{"formula": "B4C", "sg": "Cm", "case": "interstitial Ag", "xc": "hybrid DFT (HSE06)", "nearest-neighbor Ag-B distance (charge state +1) [angstrom]": 2.00, "nearest-neighbor Ag-B distance (charge state -1) [angstrom]": 2.02}